First-principles data

1. SnTaNbS4O2 (#8): PBEsol N(E) within ~0.4 eV of EF 0.276 states/eV per atom
2. ZrTi4NbN6 (P3m1): HSE06 N(E) within ~0.4 eV of EF 0.329 states/eV per atom
3. La6BiSe12 (#148): BEEF-vdW N(E) within ~0.4 eV of EF 0.372 states/eV per atom
4. Sn5GeSi2C2 (#8): r2SCAN N(E) within ~0.4 eV of EF 0.073 states/eV per atom, maximum zone-centre vibrational frequency of the computational cell 604.4 cm^-1, ΔE_mix vs. Imm2 Sn5GeSi4 and Imm2 Sn5GeC4 69.41 meV per atom